Calculated properties

formula  space group  case  theory  remark  result
HfSiO4  I41/amd  Y on Hf's site next to Y on Hf's site, charge 0, spin 1, about C2h symmetry, nucleus: Hf with 8 O at 2.10 to 2.30 Å, 4.14 Å from the atom with the most spin, mean of 2 alike  PBEsol on HSE06 geometries  -  integrated spin magnetization in the atom's Voronoi volume -0.001 electrons
clean Mo(110) surface  -  band of the C-H stretch of CH3 bonded to three Mo (one mode per cell) at the reacting site after the step GaMe3 → GaMe2* + Me*, cell covering 1.1 square nanometres  GGA-PBEsol  the product may have lower forms  mean internuclear distance r of the bonds taking part in the stretch 1.134 Å